Simulation summary

According to DFT (r2SCAN), Cr1 Rb3 S4 (Fmm2) has a density of 2.91 g/cm³, a cohesive energy of 3.30 eV/atom and a states at Fermi level of 0.50 per eV per atom.
At the hybrid DFT (HSE06) level, Ba1 Ca1 Ge1 (Pnma) shows a calculated band gap of 0.6 eV.
According to DFT (r2SCAN), Ag1 Br3 Hg1 (Cc) has a volume of 32 Å³/atom.
At the hybrid DFT (HSE06) level, Pt5 Sn5 Th3 Zr2 (P3m1) shows a calculated band gap of 0.1 eV.